According to PBEsol+DMFT, cubic TiFeCoGe (F-43m) (at the lattice parameters of CrFeCoGe) has a maximum long-time d-shell magnetic moment in the paramagnetic phase of 0.550 μ_B, a largest instantaneous d-shell magnetic moment of 1.704 μ_B and a mass enhancement m*/m of 1.794. According to PBEsol+DMFT, orthorhombic Co2Ge (dicobalt germanide) (Pnma) (uniaxial [010] strain of -1.6%) has a maximum long-time d-shell magnetic moment in the paramagnetic phase of 0.328 μ_B, a largest instantaneous d-shell magnetic moment of 1.429 μ_B and a mass enhancement m*/m of 1.632. At the PBEsol+DMFT level, MnP-type vanadium monosulfide shows a maximum long-time d-shell magnetic moment in the paramagnetic phase of 0.438 μ_B, a largest instantaneous d-shell magnetic moment of 1.905 μ_B and a mass enhancement m*/m of 1.540. According to PBEsol+DMFT, rhombohedral Nb6W (R-3) has a maximum long-time d-shell magnetic moment in the paramagnetic phase of 0.117 μ_B, a largest instantaneous d-shell magnetic moment of 1.736 μ_B and a mass enhancement m*/m of 1.100. At the PBEsol+DMFT level, tetragonal Hf2Pt2Co2ZnGa (P-4m2) (uniaxial [110] strain of +2.25%) shows a maximum long-time d-shell magnetic moment in the paramagnetic phase of 0.864 μ_B, a largest instantaneous d-shell magnetic moment of 1.546 μ_B and a mass enhancement m*/m of 2.616. According to PBEsol+DMFT, monoclinic Cr3PtAu4 (P2/m) (uniaxial [100] strain of +2.4%) has a maximum long-time d-shell magnetic moment in the paramagnetic phase of 4.339 μ_B and a largest instantaneous d-shell magnetic moment of 4.423 μ_B. At the PBEsol+DMFT level, perovskite YRuO3 shows a maximum long-time d-shell magnetic moment in the paramagnetic phase of 0.817 μ_B, a largest instantaneous d-shell magnetic moment of 1.416 μ_B and a mass enhancement m*/m of 3.385. At the PBEsol+DMFT level, hexagonal CrV2WN4 (P-6m2) (P-6m2 site ordering, fraction of unlike pairs = 18%) shows a maximum long-time d-shell magnetic moment in the paramagnetic phase of 0.556 μ_B, a largest instantaneous d-shell magnetic moment of 1.989 μ_B and a mass enhancement m*/m of 1.345. According to PBEsol+DMFT, tetragonal Ru8Ag (I4/mmm) (at the lattice parameters of Ni8Ag) has a maximum long-time d-shell magnetic moment in the paramagnetic phase of 0.067 μ_B, a largest instantaneous d-shell magnetic moment of 1.526 μ_B and a mass enhancement m*/m of 1.146. At the PBEsol+DMFT level, orthorhombic VFeAs2 (Pmc2_1) shows a maximum long-time d-shell magnetic moment in the paramagnetic phase of 1.079 μ_B, a largest instantaneous d-shell magnetic moment of 1.991 μ_B and a mass enhancement m*/m of 2.296. According to PBEsol+DMFT, orthorhombic LiNi5 (Cmmm) has a maximum long-time d-shell magnetic moment in the paramagnetic phase of 0.336 μ_B, a largest instantaneous d-shell magnetic moment of 1.023 μ_B and a mass enhancement m*/m of 2.288. At the PBEsol+DMFT level, cubic TaRuNi4 (F-43m) shows a maximum long-time d-shell magnetic moment in the paramagnetic phase of 0.269 μ_B, a largest instantaneous d-shell magnetic moment of 1.536 μ_B and a mass enhancement m*/m of 1.589. According to PBEsol+DMFT, Hf2Mn3Ga (R-3m) (at 20 GPa) has a maximum long-time d-shell magnetic moment in the paramagnetic phase of 0.468 μ_B, a largest instantaneous d-shell magnetic moment of 2.017 μ_B and a mass enhancement m*/m of 1.456. At the PBEsol+DMFT level, tetragonal SrCaFe2O4 (I4/mmm) shows a maximum long-time d-shell magnetic moment in the paramagnetic phase of 3.783 μ_B and a largest instantaneous d-shell magnetic moment of 3.830 μ_B. At the PBEsol+DMFT level, tetragonal Ni9AuSi2 (P4/mmm) shows a maximum long-time d-shell magnetic moment in the paramagnetic phase of 0.226 μ_B, a largest instantaneous d-shell magnetic moment of 1.018 μ_B and a mass enhancement m*/m of 1.668. According to PBEsol+DMFT, hexagonal TiCoGe (P-62m) has a maximum long-time d-shell magnetic moment in the paramagnetic phase of 0.291 μ_B, a largest instantaneous d-shell magnetic moment of 1.614 μ_B and a mass enhancement m*/m of 1.424.